Calculated properties

DFT-r2SCAN gives Ti5Pd (P4/mmm) a resistivity times mean free path, ρλ (along c) of 19.25 10⁻¹⁶ Ω m². DFT-r2SCAN gives MnCdTe2 (P-4m2) a volume of 34 Å³ per atom. DFT-r2SCAN gives CuPt-ordered Ga2PAs (R3m) a bulk modulus of 81 GPa. AM05+SOC predicts that Mg4LaCd (P4/mmm) (remark: doubtful: it includes the strain energy of another functional's geometry) has an energy of formation of -0.1 eV per atom. DFT-r2SCAN gives YRuCu (Imma) (+2% biaxial strain in the (001) plane) a density of states within about 0.2 eV of the Fermi level of 0.653 states/eV per atom, an energy relative to the unstrained cell of 7.471 meV/atom and a mean in-plane stress, positive in tension of 3.320 GPa. DFT-HSE06 predicts that TiV2MoS6 (R3) has a volume of 16 Å³ per atom. DFT (LDA) gives MgPbSe2 (P-3m1) an energy of formation of -0.8 eV per atom. DFT-HSE06 predicts that magnesium orthogermanate (Mg2GeO4) (I-42d) has a calculated band gap of 5.2 eV. When Mg2GeO4 (spinel, Fd-3m) is measured, the optical gap is 5.1 eV (film, spectroscopic ellipsometry). SevenNet-0 (machine-learned potential) predicts that RbCsI2O6 (Pm) has a bulk modulus of 18 GPa. PET-OMat-S (machine-learned potential) predicts that CsNaMg2As2 (P4mm) has an elastic constant C44 of 4.98 GPa, a Poisson's ratio (Hill average) of 0.268, a longitudinal speed of sound in a polycrystal of 3.221 km/s, a transverse speed of sound in a polycrystal of 1.814 km/s and an elastic Debye temperature of 193.8 K. DFT-PBEsol gives VGa (Cmcm) (+1.5% biaxial strain in the (001) plane, other dimensions held) a lowest optical phonon at the zone centre (negative if imaginary) of 12.83 cm⁻¹. WC predicts that MoNi2Cu (P4/mmm) (on the lattice of MoPt2Cu) has a density of states within about 0.2 eV of the Fermi level of 0.802 states/eV per atom.